First-principles data

We ran HSE on trigonal F$_{6}$RbZn$_{2}$ (space group P$\bar{3}$1m, trigonal) and found that its magnitude of the largest F magnetic moment within atomic spheres is 0.20 μB and its magnitude of the largest Zn magnetic moment within atomic spheres is 0.14 μB.
We ran HSE on monoclinic Ba$_{2}$NbO$_{4}$ (space group P2$_{1}$/c, monoclinic) and found that its magnitude of the largest Nb magnetic moment within atomic spheres is 0.15 μB.
We ran HSE on monoclinic Cl$_{8}$TlV$_{2}$ (space group C2/m, monoclinic) and found that its magnitude of the largest V magnetic moment within atomic spheres is 1.69 μB.
When BaIn(AsO4)2 (space group C2/m) is calculated with HSE, the magnitude of the largest O magnetic moment within atomic spheres is 0.41 μB.
We ran HSE on CaZnFe(AsO4)2(O2) (space group P-1) and found that its magnitude of the largest Fe magnetic moment within atomic spheres is 4.00 μB and its magnitude of the largest O magnetic moment within atomic spheres is 0.35 μB.
We ran HSE on orthorhombic CoO$_{4}$Sr$_{2}$ (space group Pmmn, orthorhombic) and found that its magnitude of the largest Co magnetic moment within atomic spheres is 2.80 μB and its magnitude of the largest O magnetic moment within atomic spheres is 0.18 μB.
When rhombohedral Co$_{3}$S$_{8}$ (space group R$\bar{3}$, rhombohedral) is calculated with HSE, the magnitude of the largest Co magnetic moment within atomic spheres is 0.91 μB.
We ran HSE on orthorhombic AgCr$_{3}$O$_{9}$ (space group C222$_{1}$, orthorhombic) and found that its magnitude of the largest Cr magnetic moment within atomic spheres is 0.80 μB.
When trigonal AlF$_{9}$K$_{3}$Li$_{2}$ (space group P$\bar{3}$m1, trigonal) is calculated with HSE, the magnitude of the largest F magnetic moment within atomic spheres is 0.34 μB.
When cubic La$_{4}$O$_{19}$Rh$_{6}$ (space group I23, cubic) is calculated with HSE, the magnitude of the largest Rh magnetic moment within atomic spheres is 0.77 μB and the magnitude of the largest O magnetic moment within atomic spheres is 0.25 μB.
We ran HSE on RbCl2F8 (space group C2/m) and found that its magnitude of the largest Cl magnetic moment within atomic spheres is 0.13 μB and its magnitude of the largest F magnetic moment within atomic spheres is 0.11 μB.
We ran HSE on rhombohedral Ce$_{3}$Rb$_{3}$S$_{8}$Y (space group R$\bar{3}$m, rhombohedral) and found that its magnitude of the largest Ce magnetic moment within atomic spheres is 0.99 μB.
We ran HSE on tetragonal Ce$_{2}$ILaO$_{4}$ (space group P4/mmm, tetragonal) and found that its magnitude of the largest Ce magnetic moment within atomic spheres is 0.92 μB.
When orthorhombic Pa$_{2}$RbS$_{5}$ (space group Immm, orthorhombic) is calculated with HSE, the magnitude of the largest Pa magnetic moment within atomic spheres is 0.91 μB.
We ran HSE on trigonal Cd$_{2}$Cl$_{9}$CuRb$_{3}$ (space group P$\bar{3}$m1, trigonal) and found that its magnitude of the largest Cu magnetic moment within atomic spheres is 0.71 μB.
When trigonal NiS$_{2}$Sc (space group P3m1, trigonal) is calculated with HSE, the magnitude of the largest Ni magnetic moment within atomic spheres is 0.95 μB.